compound & symmetry & method & remark & alloy formation enthalpy from the Pm parent compounds BiPTe₂I₂ and BiPTe₂Br₂ [meV per atom] \\
\hline
ordered BiPTe₂I₁.₅Br₀.₅ & Cm & B3PW91 & doubtful: it includes the strain energy of another functional's geometry & 2.939 \\